Calculated properties

SevenNet-l3i5+D3(BJ) (machine-learned potential) gives Br6 F3 Lu2 Y1 [C2/m] a shear modulus (Hill average) of 11.81 GPa, a Young's modulus (Hill average) of 28.54 GPa, a highest zone-centre vibration of the computed cell of 460.5 cm⁻¹, an energy of mixing from YFBr2 and LuFBr2 in the Immm structure of -0.458 meV/atom and a Poisson's ratio (Hill average) of 0.208.
PET-OMat-S (machine-learned potential) gives TiZrV2N4 [P3m1] a shear modulus (Hill average) of 78.24 GPa, a Young's modulus (Hill average) of 208.8 GPa, an elastic constant C11 of 309.9 GPa, an elastic constant C12 of 223.3 GPa, an elastic constant C13 of 102.0 GPa and an elastic constant C33 of 416.9 GPa.
PBEsol gives Bi4 Li6 Lu1 Y1 [C2/m] a shear modulus (Hill average) of 30.13 GPa, a Young's modulus (Hill average) of 72.89 GPa, a Poisson's ratio (Hill average) of 0.210, a longitudinal speed of sound in a polycrystal of 3.356 km/s, a transverse speed of sound in a polycrystal of 2.034 km/s and an elastic Debye temperature of 240.0 K.
PBEsol gives Al1 B1 Ga1 P3 [Imm2] a shear modulus (Hill average) of 63.36 GPa, a Young's modulus (Hill average) of 158.1 GPa, a Poisson's ratio (Hill average) of 0.247, a Vickers hardness (empirical estimate) of 9.568 GPa and a longitudinal speed of sound in a polycrystal of 7.634 km/s.
PBEsol predicts that Mg1 N1 O1 Y1 [P4/mmm] has a shear modulus (Hill average) of 115.5 GPa, a Young's modulus (Hill average) of 278.4 GPa, an elastic constant C11 of 292.4 GPa, an elastic constant C12 of 66.59 GPa and an elastic constant C13 of 88.59 GPa.
PET-MAD-S 1.6 (machine-learned potential) gives N6 Zn1 [C2] a shear modulus (Hill average) of 8.04 GPa, a Young's modulus (Hill average) of 21.08 GPa, a Poisson's ratio (Hill average) of 0.310, a longitudinal speed of sound in a polycrystal of 3.447 km/s, a transverse speed of sound in a polycrystal of 1.807 km/s and an elastic Debye temperature of 247.4 K.
PBE0-1/3 predicts that Ge1 In1 O3 [P-31m] has a shear modulus (Hill average) of 52.10 GPa, a Young's modulus (Hill average) of 137.2 GPa, an elastic constant C11 of 240.2 GPa, an elastic constant C12 of 96.97 GPa, an elastic constant C13 of 77.13 GPa and an elastic constant C33 of 165.7 GPa.
SevenNet-l3i5 (machine-learned potential) predicts that Ga2 La1 Mg1 Pd1 [F222] (remark: doubtful: the cell is unstable against strain in DFT) has a shear modulus (Hill average) of 20.81 GPa, a Young's modulus (Hill average) of 56.96 GPa, a Poisson's ratio (Hill average) of 0.369, a longitudinal speed of sound in a polycrystal of 3.931 km/s, a transverse speed of sound in a polycrystal of 1.793 km/s and an elastic Debye temperature of 218.1 K.
PBEsol+D4+SOC gives As2 Na2 Th1 [P-3m1] a shear modulus (Hill average) of 28.58 GPa, a Young's modulus (Hill average) of 71.63 GPa, an elastic constant C11 of 98.89 GPa, an elastic constant C12 of 31.35 GPa and an elastic constant C13 of 30.47 GPa.
SevenNet-l3i5 (machine-learned potential) predicts that Cu1 Ge1 Si1 Ti1 [P4/nmm] has a shear modulus (Hill average) of 56.76 GPa, a Young's modulus (Hill average) of 148.6 GPa, an elastic constant C11 of 183.8 GPa, an elastic constant C12 of 98.32 GPa, an elastic constant C13 of 103.3 GPa and an elastic constant C33 of 190.2 GPa.
PET-OMat-S (machine-learned potential) predicts that Cs1 K1 Li1 P1 [R3m] has a shear modulus (Hill average) of 4.82 GPa, a Young's modulus (Hill average) of 11.69 GPa, an elastic constant C11 of 21.97 GPa, an elastic constant C12 of 3.65 GPa, an elastic constant C13 of 3.37 GPa and an elastic constant C33 of 6.29 GPa.
PET-OMat-S (machine-learned potential) predicts that Hf3 In1 Ir6 Mg2 [Immm] has a shear modulus (Hill average) of 81.38 GPa, a Young's modulus (Hill average) of 213.0 GPa, a highest zone-centre vibration of the computed cell of 305.7 cm⁻¹, an energy of mixing from MgHfIr2 and InHfIr2 in the Fm-3m structure of 12.18 meV/atom, a Poisson's ratio (Hill average) of 0.309 and a longitudinal speed of sound in a polycrystal of 4.366 km/s.
SevenNet-0 (machine-learned potential) predicts that Mg2 N4 Ta1 Zr1 [P2/m] has a shear modulus (Hill average) of 90.57 GPa, a Young's modulus (Hill average) of 236.0 GPa, a Poisson's ratio (Hill average) of 0.303, a longitudinal speed of sound in a polycrystal of 6.749 km/s, a transverse speed of sound in a polycrystal of 3.590 km/s and an elastic Debye temperature of 534.9 K.
PET-OMat-S (machine-learned potential) gives C1 Hf3 N3 Ti1 [I4mm] a shear modulus (Hill average) of 157.5 GPa, a Young's modulus (Hill average) of 389.5 GPa, an elastic constant C11 of 516.3 GPa, an elastic constant C12 of 118.2 GPa, an elastic constant C13 of 118.5 GPa and an elastic constant C33 of 477.8 GPa.
PBEsol predicts that Al2 Ga3 In2 Sb7 [R3m] has a shear modulus (Hill average) of 25.85 GPa, a Young's modulus (Hill average) of 65.92 GPa, an elastic constant C11 of 86.85 GPa, an elastic constant C12 of 31.93 GPa, an elastic constant C13 of 26.79 GPa and an elastic constant C33 of 95.02 GPa.
PBEsol gives Ir1 Pt1 W2 [P4/mmm] a shear modulus (Hill average) of 197.8 GPa, a Young's modulus (Hill average) of 498.7 GPa, an elastic constant C11 of 506.3 GPa, an elastic constant C12 of 313.2 GPa, an elastic constant C13 of 224.3 GPa and an elastic constant C33 of 589.1 GPa.
MACE-MPA-0+D3(BJ) (machine-learned potential) gives B1 In2 P3 [Imm2] a shear modulus (Hill average) of 25.78 GPa, a Young's modulus (Hill average) of 69.37 GPa, a Poisson's ratio (Hill average) of 0.346, a Vickers hardness (empirical estimate) of 3.892 GPa, a longitudinal speed of sound in a polycrystal of 4.885 km/s and a transverse speed of sound in a polycrystal of 2.373 km/s.
SevenNet-l3i5 (machine-learned potential) gives As1 Ba4 O14 Sb3 [C2/m] a shear modulus (Hill average) of 69.56 GPa, a Young's modulus (Hill average) of 174.8 GPa, a highest zone-centre vibration of the computed cell of 711.1 cm⁻¹, a Poisson's ratio (Hill average) of 0.256, a longitudinal speed of sound in a polycrystal of 5.890 km/s and a transverse speed of sound in a polycrystal of 3.372 km/s.
PBEsol gives AgHg2BS4 [I-4] a shear modulus (Hill average) of 22.38 GPa, a Young's modulus (Hill average) of 61.14 GPa, an elastic constant C11 of 97.09 GPa, an elastic constant C12 of 65.95 GPa and an elastic constant C13 of 65.84 GPa.
PET-OMat-S (machine-learned potential) gives Mo3Cu2Al3 [P3m1] a shear modulus (Hill average) of 48.15 GPa, a Young's modulus (Hill average) of 129.4 GPa, an elastic constant C11 of 212.8 GPa, an elastic constant C12 of 141.5 GPa, an elastic constant C13 of 66.39 GPa and an elastic constant C33 of 267.2 GPa.
PBEsol gives Al1 Ga4 In2 Sb7 [Imm2] a shear modulus (Hill average) of 26.62 GPa, a Young's modulus (Hill average) of 67.53 GPa, a Poisson's ratio (Hill average) of 0.269, a Vickers hardness (empirical estimate) of 4.020 GPa, a longitudinal speed of sound in a polycrystal of 3.935 km/s and a transverse speed of sound in a polycrystal of 2.214 km/s.
PET-OMat-S (machine-learned potential) predicts that Bi1 Cu1 Ge1 [P3m1] has a shear modulus (Hill average) of 11.27 GPa, a Young's modulus (Hill average) of 31.23 GPa, an elastic constant C11 of 102.7 GPa, an elastic constant C12 of 52.90 GPa, an elastic constant C13 of 27.69 GPa and an elastic constant C33 of 43.24 GPa.
SevenNet-0 (machine-learned potential) predicts that Cs1 K1 S2 [Imm2] has a shear modulus (Hill average) of 5.26 GPa, a Young's modulus (Hill average) of 14.01 GPa, a Poisson's ratio (Hill average) of 0.332, a longitudinal speed of sound in a polycrystal of 2.939 km/s, a transverse speed of sound in a polycrystal of 1.474 km/s and an elastic Debye temperature of 143.3 K.
PBEsol predicts that Au3 Cl3 Cs3 K2 Rb1 [Cm] has a shear modulus (Hill average) of 6.05 GPa, a Young's modulus (Hill average) of 15.74 GPa, a highest zone-centre vibration of the computed cell of 121.5 cm⁻¹, an energy of mixing from CsRbAuCl and CsKAuCl in the R3m structure of 0.699 meV/atom, a Poisson's ratio (Hill average) of 0.300 and a longitudinal speed of sound in a polycrystal of 2.168 km/s.